La2Zr2O7 (space group Fd-3m); HSE06 with spin-orbit coupling where it matters, at 300 K; m*$_{DOS}$,e (HSE06): 0.91 m₀
Mg$_2$ZnO$_3$ (space group Immm, no. 71); HSE06 with spin-orbit coupling where it matters, at 300 K; m*$_{DOS}$,e (HSE06): 0.32 m₀
ordered Sc$_{0.25}$Ga$_{0.75}$N (space group Cm, no. 8); HSE06 with spin-orbit coupling where it matters, at 300 K; m*$_{DOS}$,e (HSE06): 0.23 m₀
Ba$_2$Y$_2$O$_5$ (space group C2/m, no. 12), carriers: electrons; HSE06 with spin-orbit coupling where it matters, at 300 K; m*$_{DOS}$,e (HSE06): 1.13 m₀
BeGeN$_2$ (space group Pna2$_1$, no. 33); HSE06 with spin-orbit coupling where it matters, at 300 K; m*$_{DOS}$,e (HSE06): 0.37 m₀
cubic pyrochlore scandium pyrogermanate; HSE06 with spin-orbit coupling where it matters, at 300 K; m*$_{DOS}$,e (HSE06): 5.91 m₀
Ag$_8$InGa$_7$O$_{16}$ (space group C2/m, no. 12), carriers: electrons; HSE06 with spin-orbit coupling where it matters, at 300 K; m*$_{DOS}$,e (HSE06): 0.38 m₀
PrIO$_5$ (space group C2/c, no. 15), carriers: electrons; HSE06 with spin-orbit coupling where it matters, at 300 K (remark: without spin-orbit coupling); m*$_{DOS}$,e (HSE06): 0.58 m₀
BaNd2ZnO5 (space group I4/mcm); HSE06 with spin-orbit coupling where it matters, at 300 K (remark: without spin-orbit coupling); m*$_{DOS}$,e (HSE06): 0.82 m₀
GaSb$_3$O$_6$ (space group Cmc2$_1$, no. 36); HSE06 with spin-orbit coupling where it matters, at 300 K; m*$_{DOS}$,e (HSE06): 1.42 m₀
zircon-type calcium chromate; HSE06 with spin-orbit coupling where it matters, at 300 K; m*$_{DOS}$,e (HSE06): 1.32 m₀
pseudobrookite-type Sc$_2$TiO$_5$; HSE06 with spin-orbit coupling where it matters, at 300 K; m*$_{DOS}$,e (HSE06): 9.86 m₀
brownmillerite Sr$_2$In$_2$O$_5$; HSE06 with spin-orbit coupling where it matters, at 300 K; m*$_{DOS}$,e (HSE06): 0.33 m₀
Bi$_{12}$SnO$_{20}$ (space group I23, no. 197); HSE06 with spin-orbit coupling where it matters, at 300 K; m*$_{DOS}$,e (HSE06): 1.72 m₀
Zn2AlO2N (space group Cmc21); HSE06 with spin-orbit coupling where it matters, at 300 K; m*$_{DOS}$,e (HSE06): 0.29 m₀
scheelite-type strontium molybdate; HSE06 with spin-orbit coupling where it matters, at 300 K; m*$_{DOS}$,e (HSE06): 2.73 m₀
TaSb$_3$O$_7$ (space group P2$_1$, no. 4); HSE06 with spin-orbit coupling where it matters, at 300 K; m*$_{DOS}$,e (HSE06): 0.79 m₀
Ca$_3$Al$_3$NbSi$_2$O$_{14}$ (space group P321, no. 150); HSE06 with spin-orbit coupling where it matters, at 300 K; m*$_{DOS}$,e (HSE06): 7.26 m₀
Ga$_3$O$_3$(PO$_4$) (space group R3m, no. 160); HSE06 with spin-orbit coupling where it matters, at 300 K; m*$_{DOS}$,e (HSE06): 0.36 m₀
ZnTa$_2$O$_6$ (zinc tantalate) (space group Imm2, no. 44); HSE06 with spin-orbit coupling where it matters, at 300 K; m*$_{DOS}$,e (HSE06): 1.18 m₀
HfSnO$_4$ (space group Cmmm, no. 65); HSE06 with spin-orbit coupling where it matters, at 300 K; m*$_{DOS}$,e (HSE06): 0.36 m₀
CaZrN$_2$ (space group R$\bar{3}$m, no. 166); HSE06 with spin-orbit coupling where it matters, at 300 K; m*$_{DOS}$,e (HSE06): 0.85 m₀
Sr$_2$SnO$_4$ (strontium orthostannate) (space group P4$_2$/ncm, no. 138); HSE06 with spin-orbit coupling where it matters, at 300 K; m*$_{DOS}$,e (HSE06): 0.39 m₀
Ti$_2$SnO$_6$ (space group P4$_2$/mnm, no. 136); HSE06 with spin-orbit coupling where it matters, at 300 K; m*$_{DOS}$,e (HSE06): 1.30 m₀
In2Si2O7 (space group C2/m), carriers: electrons; HSE06 with spin-orbit coupling where it matters, at 300 K; m*$_{DOS}$,e (HSE06): 0.38 m₀
Mg3ZnO4 (space group Pm-3m); HSE06 with spin-orbit coupling where it matters, at 300 K; m*$_{DOS}$,e (HSE06): 0.30 m₀
rhombohedral aluminum carbide; HSE06 with spin-orbit coupling where it matters, at 300 K; m*$_{DOS}$,e (HSE06): 0.92 m₀
ilmenite-type zinc metastannate (space group R$\bar{3}$, no. 148); HSE06 with spin-orbit coupling where it matters, at 300 K; m*$_{DOS}$,e (HSE06): 0.24 m₀
YGaN$_2$ (space group Pmc2$_1$, no. 26); HSE06 with spin-orbit coupling where it matters, at 300 K; m*$_{DOS}$,e (HSE06): 0.28 m₀
Dy$_2$ScNbO$_7$ (space group Imma, no. 74); HSE06 with spin-orbit coupling where it matters, at 300 K (remark: without spin-orbit coupling); m*$_{DOS}$,e (HSE06): 0.96 m₀
MgZnSnO$_4$ (space group P4$_3$22, no. 95), carriers: electrons; HSE06 with spin-orbit coupling where it matters, at 300 K; m*$_{DOS}$,e (HSE06): 0.30 m₀
dolomite-type BaTi(BO3)2 (space group R-3); HSE06 with spin-orbit coupling where it matters, at 300 K; m*$_{DOS}$,e (HSE06): 4.35 m₀